Q: What does r²SCAN+rVV10 give for one C atom on free-standing monolayer h-BN with a four-atom hole (one N and its three neighbours) whose 6 rim atoms each carry one H (where it lands) (remark: bonds of the sheet break open)?
A: The perpendicular distance to the sheet mid-plane is 1.21 Å, the partial charge on C (Bader) is -0.20 e, the local magnetic moment of C (PAW sphere) is 0.00 μ_B, the d_min(guest C–sheet N) is 1.30 Å, the d_min(guest C–sheet B) is 1.52 Å and the maximum displacement of the membrane atoms is 2.49 Å.

Q: What does LAK with a full core hole on r²SCAN geometries give for an O atom (neighbours Ga at 1.86 Å (which has 4 O), Ga at 1.88 Å (5 O), Ga at 2.20 Å (5 O)) in non-crystalline In-Ga oxide of metal composition In:Ga = 1:5 (defect-free, melt-quenched sample 8, broadened by 1 eV, energy scale aligned to the experimental peak of ZnO) (remark: such values missed their lab check; a learned potential made the glass)?
A: The O K-edge onset energy (σ = 0.25 Mb) is 532.60 eV, the centroid energy of the O K-edge absorption spectrum between 528 and 548 eV is 538.62 eV, the 1st peak energy in O K-XANES (of 4 peaks) is 534.5 eV, the O K-edge absorption peak energy (2nd of 4 peaks) is 539.3 eV, the energy of the 3rd of 4 peaks in the O K-edge XAS spectrum is 542.6 eV and the O K-edge XANES peak energy (peak 4 of 4) is 544.7 eV.

Q: What does DFT-HSE06 give for Cu on Ti's site in tetragonal SrTiO3 in I4/mcm (net spin 1 μB at charge 0 and 2 μB at charge -1, in a metastable form at charge 0) (remark: may be a broken-symmetry spin state; the carrier changes its orbital on the way; depends on the cell's size; may include a distortion of the host itself; from an extrapolated curve; such barriers missed their lab check, and real ones can be far lower)?
A: The ΔE_b for electron capture, q = 0 (classical, from potential energy curves along the configuration coordinate) is 1.00 eV and the classical barrier to hole trapping by the defect in charge state -1, from configuration-coordinate curves is 0.15 eV.

Task: estimate the DFT-PBEsol result for the band of the N-H stretch of weakly hydrogen-bonded NH bonded to two Si (one mode per cell) at the reacting site after the step O-H* + SiMe3(NMe2) → O-SiMe3* + HNMe2 on β-Si3N4(0001) with 6.0 OH and 6.0 NH per nm² (1.5 nm² cell) (remark: such values missed their lab check in r2SCAN+rVV10; the product may have lower forms).
Answer: harmonic vibrational frequency 3435 cm-1

Task: estimate the result of a mean-field microkinetic model on rev-vdW-DF2 (worse than guessing on published processes) for thermal, non-plasma ALD of ruthenium films on Ru(10-15) from the pentadienyl precursor Ru(dmpd)2, O2 and H2 in sequence (doses: 10 Pa for 2 s then 100 Pa for 10 s then 100 Pa for 10 s, with 5 s purges, dmpd: 2,4-dimethylpentadienyl) (remark: this model missed its lab check; every site acts as a step edge in the model; the precursor already loosens a ligand as it lands; the model has no sink for the precursor's carbon, so any that stays limits growth; by-products leave only because the model's crowding weakens their binding; self-limited growth).
Answer: net growth per cycle of ruthenium at a deposition temperature of 100 °C 0.62 atoms/nm², net growth per cycle of ruthenium at a deposition temperature of 200 °C 5.8 atoms/nm², net growth per cycle of ruthenium at a deposition temperature of 300 °C 3.1 atoms/nm² and net growth per cycle of ruthenium at a deposition temperature of 400 °C 1.3 atoms/nm²

Q: What does rev-vdW-DF2 give for SiH2CH3 adsorbed on Si-terminated tetragonal WSi2(112) precovered with 16.9 F per nm² (1.24 nm² cell) (remark: this method missed its lab check on clean surfaces; the surface itself rearranges; the layer rearranges into a lower form than its reference; the layer has a lower arrangement that the search missed; may include a further rebuilding of the surface)?
A: The E_form (ref. CH4(g), SiH4(g), H2(g)) is 0.52 eV.

Task: estimate the DFT-r2SCAN result for a Sn_Ga-V_Ga pair in zinc-blende GaAs (total spin moment of 2 μB in the 0 charge state and 1 μB in the -1 charge state) (remark: the carrier changes its orbital on the way; depends on the cell's size; such barriers missed their lab check, and real ones can be far lower).
Answer: nonradiative electron capture barrier in the Marcus approximation, charge state 0 before capture 1.39 eV and E_b (Marcus), hole capture, q = -1 0.04 eV

Q: What does PBEsol on HSE06 geometries give for a Li_Ga-H_i pair in β-Ga2O3 (charge +1, spin 1, on the Ga site with 4 O at a mean 1.84 Å, about Cs symmetry, nucleus: Ga with 4 O at 1.82 to 1.89 Å, 1.89 Å from the atom with the most spin, mean of 2 alike) (remark: the isotropic part lacks core polarization)?
A: The ⁶⁹Ga isotropic hyperfine coupling is -34.3 MHz and the ⁶⁹Ga anisotropic hyperfine parameter b (A∥ = a + 2b) is 0.71 MHz.